Crystal, Space group, System, Method, Remark, Result
Zr3TiS2Se6, C2/m, -, rev-vdW-DF2, -, DOS within ~0.4 eV of EF 0.203 states/eV per atom
Ta3Pb, I-42m, -, r²SCAN, -, DOS within ~0.4 eV of EF 0.527 states/eV per atom; arithmetic mean of the Voigt and Reuss shear moduli 47.10 GPa; VRH-averaged elastic modulus E 127.9 GPa; Poisson's ratio (Hill) 0.358; polycrystalline longitudinal elastic wave velocity vl 3.701 km/s; S-wave velocity of the polycrystalline material 1.741 km/s
Co3Ga2Al, I4/mmm, -, EV93, -, DOS within ~0.4 eV of EF 0.572 states/eV per atom
In4Ga3P5Sb2, R3m, -, optPBE-vdW, -, DOS within ~0.4 eV of EF 0.408 states/eV per atom
La2Cu2O5, Pbam, -, HSE12s+SOC, -, DOS within ~0.4 eV of EF 0.186 states/eV per atom
Nb8Co4SnSb3, Cm, same cell size and shape as Hf8Co4SnSb3, r²SCAN, -, DOS within ~0.4 eV of EF 0.598 states/eV per atom; spin polarization around the Fermi energy 1.93 %; maximum atom-resolved spin moment 1.518 Bohr magnetons
CrPd2, P21/m, -, rMS-RPBEl, -, DOS within ~0.4 eV of EF 0.983 states/eV per atom; maximum atom-resolved spin moment 3.173 Bohr magnetons
TaCoSi, Pnma, -, LDA (VWN), -, DOS within ~0.4 eV of EF 0.468 states/eV per atom
Nb6Pt7, R-3m, -, HSE06, -, DOS within ~0.4 eV of EF 0.680 states/eV per atom
Hf4Nb3C6, R-3m, -, GGA-PBEsol, -, DOS within ~0.4 eV of EF 0.389 states/eV per atom
Co5RuAl6, Cmmm, on the lattice of Rh5RuAl6, r²SCAN, -, DOS within ~0.4 eV of EF 0.355 states/eV per atom; arithmetic mean of the Voigt and Reuss shear moduli 98.20 GPa; VRH-averaged elastic modulus E 228.8 GPa; Poisson's ratio (Hill) 0.165; polycrystalline longitudinal elastic wave velocity vl 6.464 km/s; S-wave velocity of the polycrystalline material 4.094 km/s
Pd6MnNiS8, P2/m, "+1% strain along the [100] axis, no transverse cell relaxation", GGA-PBEsol, -, DOS within ~0.4 eV of EF 0.296 states/eV per atom; spin polarization around the Fermi energy -31.46 %; maximum atom-resolved spin moment 3.548 Bohr magnetons; strain energy per atom 0.793 meV atom⁻¹; uniaxial stress σ (positive in tension) 1.632 GPa
NbFe2Co8, C2/m, +3.6% shear strain between [010] and [100], HSE06, -, DOS within ~0.4 eV of EF 0.375 states/eV per atom; spin polarization around the Fermi energy -34.17 %; maximum atom-resolved spin moment 3.188 Bohr magnetons
Zr3PO, R3c, R3 order with 100% unlike pairs, GGA-PBEsol, -, DOS within ~0.4 eV of EF 0.529 states/eV per atom; relative energy vs. the R-3 ordering with 25% heteroatomic pairs 42.98 meV atom⁻¹
V4NO, I41md, same cell size and shape as Ti4NO, HSE06, -, DOS within ~0.4 eV of EF 0.604 states/eV per atom
Sr2YScAg4Zn4, C2/m, [001]–[010] shear strain: +1.12%, r²SCAN, -, DOS within ~0.4 eV of EF 0.711 states/eV per atom; strain energy per atom 0.164 meV atom⁻¹; shear stress τ 0.205 GPa
Na2FeH4, Fmmm, 120° spin spiral, GGA-PBEsol, -, DOS within ~0.4 eV of EF 0.603 states/eV per atom; maximum atom-resolved spin moment 0.000 Bohr magnetons; energy difference E − E(ferromagnetic start) 57.38 meV per Fe atom
Pt2Ag5Au5, Pmmm, -1% uniaxial strain along [010], r²SCAN, -, DOS within ~0.4 eV of EF 0.344 states/eV per atom; strain energy per atom 0.425 meV atom⁻¹; uniaxial stress σ (positive in tension) -0.711 GPa
PdPtNi2Si4, P1, -, optB88-vdW, -, DOS within ~0.4 eV of EF 0.311 states/eV per atom
HfTiMo2Si8, P2, -, r²SCAN, -, DOS within ~0.4 eV of EF 0.316 states/eV per atom
ordered Hf0.5Zr0.5Ta2MoC3, Pm, (010) plane strained biaxially by +1.5%, GGA-PBEsol, -, DOS within ~0.4 eV of EF 0.333 states/eV per atom; strain energy per atom 9.411 meV atom⁻¹; half-trace of the in-plane stress tensor (compression negative) 8.107 GPa
CaY3In8, R3m, -, WC, -, DOS within ~0.4 eV of EF 0.567 states/eV per atom
PuTl3, Pm-3m, (111) plane strained biaxially by +1.5%, HSE06, -, DOS within ~0.4 eV of EF 0.629 states/eV per atom; maximum atom-resolved spin moment 5.517 Bohr magnetons; strain energy per atom -96.79 meV atom⁻¹; half-trace of the in-plane stress tensor (compression negative) 0.402 GPa
Zr8Co2N, C2/m, +1.2% uniaxial strain along [010], r²SCAN, "doubtful: the average over energy may be far from the value at the Fermi level itself, and can even change the other way", DOS within ~0.4 eV of EF 0.893 states/eV per atom